First-principles data

Calculations on C6H6N2O2 [Pna2_1] with HSE06+D3 (remark: without LO-TO splitting) yield a top optical phonon of 3506 cm-1.
Calculations on MgGeSe2 [P4/mmm] with PET-MAD-S 1.6 (machine-learned potential) yield an energy of formation of -0.78 eV/atom.
With DFT-HSE06, we obtain for PbSbSe2I [C2/m] (under 1.5 GPa) a calculated band gap of 1.30 eV.
With DFT-PBEsol, we obtain for Ag4C4N4Te3S [Pm] (+4.5% biaxial (001) strain at constant perpendicular cell length) a reflectance at 589 nm of 19.55 %, a refractive index at 589 nm of 2.571, a refractive index at 193 nm of 1.659 and an extinction coefficient at 193 nm of 1.042.
Calculations on Ca4Pd3PtZn2 [C2] with DFT-HSE06 yield an energy of formation of -0.82 eV/atom.
With DFT-r2SCAN, we obtain for Y2Nb3FeGe4 [C222] (on the lattice of Y2TaNb3Ge4) a density of states within about 0.2 eV of the Fermi level of 0.387 states/eV per atom, a spin polarisation near the Fermi level of 31.31 % and a largest spin moment on one atom of 2.879 μB.
Calculations on Ta4Nb3W [P4/mmm] with DFT-PBEsol yield a volume of 17.3 Å³/atom.
With DFT-HSE06, we obtain for Fe5Al2Si [Fmmm] (remark: doubtful: it includes the strain energy of another functional's geometry) an energy of formation of 0.21 eV/atom.
With DFT-PBEsol, we obtain for rhombohedral bismuth ferrite (remark: doubtful) a mean electron mass of 4.48 m_e.
Calculations on CsInMo2O8 [P-3m1] (under uniaxial strain of -2.4% in the [11-20] direction) with DFT-HSE06 yield a volume of 20.6 Å³/atom.
With DFT-PBEsol, we obtain for Ni5Ag3 [Fmmm] a net moment of 0.26 μB/atom.
Calculations on Mn5Ge2 [C2/c] with DFT-HSE06 yield a calculated band gap of 0.00 eV.